## SnSiO$_{4}$ [P6$_{3}$]
PBEsol+D3(BJ) results
electron band mass: 0.57 mₑ

## Ta$_{8}$Cr [I4/mmm]
HSE results
mean density of states in a window of roughly ±0.2 eV centred on E$_{F}$: 0.993 states/eV per atom

## WMo$_{2}$S$_{4}$Te$_{2}$ [Cm]
PET-OMat-S+D3(BJ) (machine-learned potential) results
Voigt–Reuss–Hill shear modulus: 37.62 GPa
Hill-averaged Young's modulus: 93.31 GPa
polycrystalline Poisson's ratio ν (Hill average): 0.240

## In$_{5}$AlN$_{3}$P$_{3}$ [P3m1], neutral indium-on-phosphorus antisite defect (In$_{\mathrm{P}}$) (site 3 of 3), 36 atoms per supercell, pure elements as reference
SG4 results
remark: doubtful: it includes the strain energy of another functional's geometry
energy of formation: 3.43 eV

## V$_{8}$Ru [I4/mmm]
MS-PBEl results
mean density of states in a window of roughly ±0.2 eV centred on E$_{F}$: 1.252 states/eV per atom

## Mg$_{4}$Sc$_{5}$Ni [P4/mmm], cadmium substitutional on magnesium (Cd$_{\mathrm{Mg}}$) (site 1 of 2), 12.5% Cd substitution
r²SCAN results
mean density of states in a window of roughly ±0.4 eV centred on E$_{F}$: 0.863 states/eV per atom

## InGa$_{5}$P$_{6}$ [P-4m2], neutral indium-on-phosphorus antisite defect (In$_{\mathrm{P}}$) (site 1 of 3), 24-atom host supercell
r²SCAN results
remark: doubtful: the moment doesn't fit the electron count, so bands are partly filled on this k-mesh
calculated widest gap in the density of states around E$_{F}$: 0.300 eV
calculated ε(lowest unoccupied) − ε(highest occupied): 0.000 eV

## tetragonal SrTiO$_{3}$ [I4/mcm], platinum substitutional on titanium (Pt$_{\mathrm{Ti}}$), 1-in-8 replacement
r²SCAN results
a-axis length: 5.521 Å
c: 7.844 Å
⟨d⟩ from the doped site to its 6 NNs: 1.991 Å
relative change in volume per atom: 0.311 %

## Zr$_{2}$TiSiO$_{8}$ [Pm]
HSE results
ΔE$_{f}$: -3.10 eV atom⁻¹

## Ti$_{2}$Mo$_{5}$ [R-3m], (0001) face, 12.7-Å-thick slab
rMS-RPBEl results
WF: 3.79 eV

## In$_{3}$Bi$_{3}$Se$_{8}$ [R-3m]
HSE results
remark: doubtful: it includes the strain energy of another functional's geometry
ΔE$_{f}$: -0.42 eV atom⁻¹

## LaCuAuGe$_{2}$ [I-4m2], neutral interstitial lanthanum (La$_{\mathrm{i}}$), 25-atom host supercell
HSE results
mean density of states in a window of roughly ±0.4 eV centred on E$_{F}$: 0.247 states/eV per atom

## Ca2Pd3 [Cmce]
r²SCAN results
volume per atom: 21.1 Å³ per atom

## Mg$_{6}$YTi [P4/mmm], scandium substitutional on yttrium (Sc$_{\mathrm{Y}}$), 1-in-4 replacement
MS-B86bl results
mean density of states in a window of roughly ±0.4 eV centred on E$_{F}$: 0.648 states/eV per atom
near-E$_{F}$ spin polarization: 1.59 %
net spin magnetic moment per cell: 9.217 μ_B
maximum spin magnetic moment on a single atom: 1.422 μ_B

## V$_{5}$W$_{11}$ [P4/mmm]
BLYP results
mean density of states in a window of roughly ±0.4 eV centred on E$_{F}$: 0.521 states/eV per atom

## Hf3TiN4Se2 [Cm]
r²SCAN results
electron band mass: 0.51 mₑ